Calculated properties

According to optB88-vdW, Sc2Na2As2O (I4/mmm, tetragonal) (ε_[001] = +1.2%, uniaxial) has a DOS within ~0.2 eV of EF of 0.102 states/eV per atom.
At the r²SCAN+rVV10 level, PtMo2Se6 (C2/m, monoclinic) shows an average volume per atom of 22.0 Å³/atom.
According to PET-OMAD-S (machine-learned potential), BaSrNi2Zn2Ge4 (C222) (at 4 GPa) has an average volume per atom of 18.0 Å³/atom.
According to r²SCAN, boron antimonide (P42/mnm, tetragonal) has an average volume per atom of 19.1 Å³/atom.
At the PBEsol level, Ga2SbPAs2 (P3m1, trigonal) shows an average volume per atom of 24.5 Å³/atom.
At the PET-OMat-S (machine-learned potential) level, Mo4Ir (I4/m) shows a lowest optical phonon frequency at Γ (imaginary shown as negative) of 93.61 1/cm.
According to PBEsol, Pb2Cd2S2SeTe (Amm2, orthorhombic) has a calculated lowest direct bandgap of 0.844 eV.
At the HSE06 level, CrB-type manganese monoboride shows a DOS within ~0.2 eV of EF of 0.265 states/eV per atom, a DOS spin polarization near EF of 1.13 % and a largest local spin magnetic moment μ_spin of 2.627 μB.